| crystal | space group | case | theory | result |
|---|---|---|---|---|
| FeCo3B2 | Fmm2 | - | PET-OMat-S (machine-learned potential) | incompressibility 250 GPa |
| α-AgGaO2 | R-3m | +0.75% biaxial strain in the (0001) plane | MVS | direction-averaged hole mass mh (harmonic mean) 0.977 m₀ |
| AlMo3Nb3Ta | #146 | - | r2SCAN | mean atomic volume 16.8 Å3/atom |
| FeTa6P2 | #189 | - | r2SCAN | formation energy per atom -0.46 eV/atom |